Formula & Symmetry & Case & Theory & Result \\
\hline
Nd3Rh4Sn13 & Pm-3n & - & DFT (r2SCAN) & occupation n_5d per Nd atom 2.3; occupied Nd 5d band center relative to the Fermi level -2.81 eV; occupation n_4d per Rh atom 8.5; occupied Rh 4d band center relative to the Fermi level -2.96 eV; occupation n_5s per Sn atom 1.5; occupied Sn 5s band center relative to the Fermi level -7.38 eV \\
EuRe2O8 & P-3m1 & 151Eu Mössbauer spectrum & r2SCAN+rVV10 & isomer shift (IS) at the Eu site relative to EuF3 -10.3 mm/s; e²qQ for Eu 13.32 mm/s; principal component of the electric field gradient at the europium site 10.6 ×10²¹ V/m²; EFG asymmetry (Eu) 0.00 \\